rutile-phase TiO2 doped substitutionally with 1 Al in place of Ti and interstitially with 1 H per 8 formula units, most energetically favorable configuration examined, (110) film with -2% biaxial misfit strain, symmetry P1; r²SCAN+rVV10 (remark: not checked against measurements); fractional contribution of oxygen to the valence band edge 0.96; relative contribution of Ti orbitals to the CB edge 0.92; relative contribution of O orbitals to the CB edge 0.08
a single Cu adatom on Mo(110) with W in a quarter of its top layer; r²SCAN+rVV10 (remark: not checked against measurements; the added element's arrangement is assumed); hopping diffusion barrier E_hop along the lowest-barrier direction 0.350 eV
2-atom Cu cluster on TiN(111), with a full layer of O in the places of the next N, and H on one O in three, lowest in energy among the flat-lying isomers; r²SCAN+rVV10 (remark: an idealized termination); shortest intracluster Cu–Cu distance 2.24 angstrom; d_min(O_surf) 1.92 angstrom; cluster net charge from Bader analysis 0.32 e; cluster-projected net spin moment, Hirshfeld scheme 0.0 μB; energy to detach the cluster from the support with its shape held frozen (positive if bound) 1.54 eV
MoSi2 (I4/mmm), C11b structure, in uniaxial strain normal to (110), lateral lattice held; r2SCAN; dilatation at 1.2% applied strain in tension 1.2 %; dilatation at 3% applied strain in tension 3.0 %; dilatation at 6% applied strain in tension 6.0 %; dilatation at 9% applied strain in tension 9.0 %
gaseous AsEt2, name: diethylarsenic; binary-encounter-Bethe (BEB) theory on Hartree-Fock orbitals with an ωB97M-V threshold (remark: not checked against measurements); electron-impact ionisation rate coefficient for Maxwellian electrons at kT = 2 eV 7.1e-16 m³/s; electron-impact ionisation rate coefficient for Maxwellian electrons at kT = 3 eV 4.4e-15 m³/s; electron-impact ionisation rate coefficient for Maxwellian electrons at kT = 5 eV 2.4e-14 m³/s; electron-impact ionisation rate coefficient for Maxwellian electrons at kT = 10 eV 1.1e-13 m³/s
one N atom replacing one O atom in a-In2O3, O site with In nearest neighbors at 2.17, 2.18, 2.29 and 2.37 Å before doping, EC − EF = 0, energies referred to ½N2 and ½O2; HSE06 (remark: a learned potential made the glass; not checked against measurements, and a related check on crystals missed; a single hole may be bound too weakly; one site in one model); E_f (q = 0) 4.66 eV
Langmuir–Hinshelwood step acac(a) + N2H4(a) → Hacac(a) + NH2NH(a) over Ru(10-15), Hacac: acetylacetone (enol), acac: acetylacetonate; r²SCAN+rVV10//rev-vdW-DF2 (remark: not checked against measurements); surface reaction energy ΔE, each adsorbate in its own cell 0.04 eV
intrinsic stacking fault (ISF) on the (111) plane of random zincblende Ga0.5Al0.5P, neglecting segregation; HSE06 on r²SCAN geometries (remark: the same calculation in r2SCAN missed its lab check); stacking fault energy 29.0 mJ/m²